Q: What does r2SCAN meta-GGA give for Ru-substituting Ag at the [001] symmetric tilt Σ5 (310) grain boundary in CsCl-type RuAl (replacing ruthenium 1.7 Å from the grain-boundary plane, one solute atom for every 0.84 nm²) (remark: not checked against measurements)?
A: The E_seg relative to a substitutional site in bulk RuAl (negative if bound) is 0.88 eV.